First-principles data

Sn2GeCdO4, two-dimensional (2D) nanosheet, cell parameters taken from Sn2GeZnO4
functional: HSE06@PBE
remark: doubtful
ionization potential: 5.04 eV

In2BSb3 in No. 44
functional: PBE+D3(BJ)
mean density of states in a window of roughly ±0.2 eV centred on EF: 0.081 states/eV per atom

CaAl2 in No. 139
functional: PET-OMAD-S (machine-learned potential)
wavenumber of the lowest-lying optical phonon at the Brillouin zone centre (negative if imaginary): 169.2 1/cm

RbKCo2F6 in No. 123
functional: PBE+U
unit cell dimension a: 5.877 angstrom
c: 4.134 angstrom

HfTi3O8 in No. 8, +6.75% [100]/[010] shear strain
functional: GGA-PBEsol
strain energy: 6.386 meV/atom
τ: 2.461 GPa

RuNiCuAl3 in P3m1
functional: GGA-PBEsol
formation enthalpy: -0.52 eV atom⁻¹

In3Ga3AlSb7 in R3m, -1% uniaxial strain along [0001]
functional: GGA-PBE
strain energy: 0.794 meV/atom
applied uniaxial stress (σ > 0 for tension): -0.741 GPa

Cd5ZnS5Se in No. 156
functional: GGA-PBE
wavenumber of the lowest-lying optical phonon at the Brillouin zone centre (negative if imaginary): 25.68 1/cm

KAuBrI in No. 160, 1.5 GPa
functional: PW91
remark: doubtful: the gap is so narrow that the bands may be crossed or inverted
computed bandgap energy: 0.08 eV

Hf2PtNiSn2 in No. 160
functional: GGA-PBEsol
formation enthalpy: -0.84 eV atom⁻¹

TaNbV2O10 in No. 75
functional: GGA-PBEsol
computed min. direct gap: 1.755 eV

Heusler TiNi2Al
functional: GGA-PBEsol
compression modulus: 181 GPa